Simulation summary

1. beta-SeO2, Sn incorporated on the Se sublattice (site 1 of 2), 1 out of 16: HISS calculated widest gap near the Fermi level 4.885 eV, calculated gap between filled and empty levels 4.885 eV
2. Ge1 Ir1 Ni2 (P4/mmm): PBEsol density of states within about 0.4 eV of the Fermi level 0.884 states/eV per atom
3. PdNi4Cu4 (I4/mmm), (001) surface, 3.5 Å film: HSE06 largest spin moment on one atom 1.003 μB
4. Mo1 O5 Rh1 (Pmma): AM05 density of states within about 0.4 eV of the Fermi level 0.371 states/eV per atom, spin polarisation near the Fermi level 8.14 %, largest spin moment on one atom 0.173 μB